LaRhS3 (space group No. 62), (001) face, top layer S, then La, from the bulk band edges
functional: HSE06
EA: 3.78 eV

K2SnCl4·H2O (space group No. 62), (001) face, top layer 2 Cl, then 2 K, from the bulk band edges
functional: r²SCAN
EA: 1.96 eV